Calculated properties

Within MACE-MPA-0 (machine-learned potential), VSe₂ in Pbca, #61 is found to have an average volume per atom of 19.2 Å³ per atom.

Within Stillinger-Weber (force field), Cd3Hg2Te5 in R3m is found to have an average volume per atom of 33.9 Å³ per atom.